DFT results

- In vacancy with 3 added H atoms near the amorphous Al2O3/amorphous In3GaZn2O8 interface, 2.3 Å into the amorphous In3GaZn2O8 from interface 1: TASK (remark: one site in one model; one charge is only metastable; the glass itself may hold the carrier; the same calculation in HSE06 missed its lab check) ε(+4/+3) − E_VBM, a-In3GaZn2O8 -0.91 eV, ε(+3/+2) − E_VBM, a-In3GaZn2O8 -0.10 eV, ε(+1/0) − E_VBM, a-In3GaZn2O8 -0.63 eV
- an O vacancy near the interface of amorphous HfO2 on amorphous In3GaZn2O8, 2.0 Å into the amorphous HfO2 from interface 1, at a site bonded to 2 Hf + 1 Zn: hybrid DFT (HSE06) (remark: one site in one model; one charge is only metastable; the carrier is trapped on other atoms nearby; not converged with the cell's size; this method missed its lab check) ε(+1/0) − E_VBM, a-In3GaZn2O8 2.32 eV, conduction band minimum of amorphous In3GaZn2O8 minus the (+1/0) charge transition level -0.05 eV, ε(+1/0) − E_VBM, a-HfO2 2.75 eV, conduction band minimum of amorphous HfO2 minus the (+1/0) charge transition level 2.80 eV